First-principles data

crystal; symmetry; method; remark; total energy with respect to the Pca21 structure [meV per atom]
ZrSe2; P42/nmc; SCAN; doubtful: it includes the strain energy of another functional's geometry; 137.8
anatase hafnium dioxide; #141; LDA; doubtful: it includes the strain energy of another functional's geometry; 51.56